Computed values

monoclinic ZrO₂, point defect Sn_Zr, net magnetization 1 μB (q = +1), 0 μB (q = 0)
functional: HSE06
remark: the host also self-traps holes; such energies were too low in their lab check
vertical valence-band-to-defect transition energy, initial charge +1: 1.51 eV